First-principles data

* ScSiGe [Cmcm]: r2SCAN+rVV10 E_form -0.46 eV atom⁻¹
* BaGd2Se3 [C2/m]: MACE-MPA-0 (machine-learned potential) E_form -1.89 eV atom⁻¹
* barium titanium tantalum oxide Ba2TiTaO6 [Fm-3m]: WC D(E) averaged from about 0.2 eV below to about 0.2 eV above EF 0.221 states/eV per atom
* ordered Sn0.5Ge0.5O2 [Cmmm], +2.4% (100) biaxial strain: GW (G0W0@HSE06) calculated smallest direct gap 3.207 eV
* Gd-Ni-In compound GdNi4In [F-43m]: PET-OMat-S (machine-learned potential) atomic volume 14.7 Å³/atom
* InBAs2 [Cm]: PBEsol+D3 D(E) averaged from about 0.4 eV below to about 0.4 eV above EF 0.112 states/eV per atom
* Pd2GeS6 [C2/m]: r2SCAN+D3(BJ) length of lattice vector a 14.76 angstrom, lattice constant b 3.464 angstrom, c-axis length 6.939 angstrom, mass per unit volume 4.580 g/cc, average nearest-neighbor distance 2.376 angstrom, β (conventional cell) 102.4 °
* lead zirconium nitride PbZrN2 [I-42d]: HSE calculated band gap 0.69 eV